DFT results

r2SCAN meta-GGA gives Rh₃Ni₃Cu₂Al₈ (P4/mmm, no. 123) an electronic DOS in a window of about ±0.4 eV centered on the Fermi energy of 0.368 states/eV per atom.
PBEsol+SOC predicts that W2Co3Pt4 (C2/m) has a net spin moment of 0.3 μ_B/atom.
PET-OMAD-S (machine-learned potential) gives W₄Os₈Ga₃Sn (I4/mmm, no. 139) an average volume per atom of 15 Å³/atom.
DFT (PBEsol) gives neutral Vac_Sc in YScSn (P4/nmm, no. 129) (vs. pure elements, 24 atoms/cell) a formation energy E_f of 1.9 eV.